DFT results

Compound & Symmetry & System & Functional & Remark & Electron effective mass [m_e] & observed \\
\hline
GeSi$_{2}$N$_{4}$ & Cc, No. 9 & - & DFT (PBE) & - & 0.43 & - \\
BaCaHf$_{2}$O$_{6}$ & P4/mmm, No. 123 & - & mBJ & - & 0.60 & - \\
MoWS$_{2}$Se$_{2}$ & P$\bar{6}$m2, No. 187 & - & r2SCAN meta-GGA & - & 0.63 & - \\
ordered Sc$_{0.5}$In$_{0.5}$N & P$\bar{3}$m1, No. 164 & - & DFT (PBE) & - & 0.37 & - \\
ordered PbSe$_{0.125}$Te$_{0.875}$ & C2/m, No. 12 & +1.6% uniaxial strain along [010] & DFT-LDA & - & 0.12 & - \\
Sc$_{2}$InN$_{3}$ & P$\bar{3}$m1, No. 164 & +2% biaxial strain in the (10-10) plane & r2SCAN+D3(BJ) & doubtful & 0.60 & - \\
GaAlO$_{3}$ & R3c, No. 161 & -3% biaxial strain in the (0001) plane, other dimensions held & DFT (PBE) & - & 0.35 & - \\
GaAl$_{6}$PAs$_{6}$ & Imm2, No. 44 & - & DFT (PBE) & doubtful & 0.36 & - \\
ordered Sn$_{0.5}$Si$_{0.5}$O$_{2}$ & Cmmm, No. 65 & - & DFT (PBE) & - & 0.25 & - \\
ordered Mg$_{0.25}$Zn$_{0.75}$O & Pm, No. 6 & +1.5% shear strain between [100] and [001] & PBE+D3 & - & 0.21 & - \\
NaLiTe & P4/nmm & - & DFT (PBEsol) & - & 0.20 & - \\
Mg2GeO4 & P-3m1 & - & r2SCAN meta-GGA & - & 0.39 & - \\
21R-SiC & - & -0.75% uniaxial strain along [0001] & DFT (PBE) & - & 0.45 & unstrained SiC (phase not stated): electron mass = 0.6 m_e \\
ZnIn2S4 & I-4 & - & r2SCAN+rVV10 & - & 0.21 & - \\
Y2GeO5 & C2/c & +2.4% biaxial strain in the (100) plane & DFT (PBEsol) & - & 0.46 & - \\
Cd2HfSnO6 & C2/m & - & LAK & - & 0.29 & - \\